cubic CsGeCl3 (Pm-3m): calculated and measured properties

### Lattice constant a
| source | value | notes |
|---|---|---|
| DFT-PBE | 5.339 Å | calculated |
| DFT-PBEsol | 5.202 Å | calculated |
| DFT-r2SCAN | 5.266 Å | calculated |
| expt. | 5.475 Å | cubic, 448 K |